Calculated properties

Compound, Space group, System, Functional, Volume [A^3/atom]
rhombohedral MgScSe2, "R-3m, No. 166", -, HSE06, 20.3
rhombohedral BaNi3, "R-3m, No. 166", -, OFR2, 18.8
hexagonal Zr3Ti3Ga2P, "P-62m, No. 189", -, HSE06, 17.7
tetragonal CaGaAlS4, "P4/nbm, No. 125", -, r2SCAN, 22.1
monoclinic Pb3S2I2, "C2/m, No. 12", -, PBEsol, 33.8
hexagonal TaTiN2, "P-62m, No. 189", -, PET-OMAD-S (machine-learned potential), 10.1
rhombohedral Cd4Zn3S5Te2, "R3m, No. 160", -0.5% biaxial strain in the (0001) plane, HISS, 24.9
MgMn3SeTe3, C2, -, optPBE-vdW, 30.1
Na2InSbI6, R3, -, r2SCAN, 41.3
YScAlN3, P3m1, +1% uniaxial strain along [0001], PBEsol, 11.3
rhombohedral SrBi2O4, "R-3m, No. 166", +4.5% uniaxial strain along [11-20], PBEsol+D3(BJ), 18.7
orthorhombic Pt5Ag3, "Cmmm, No. 65", -, r2SCAN, 15.9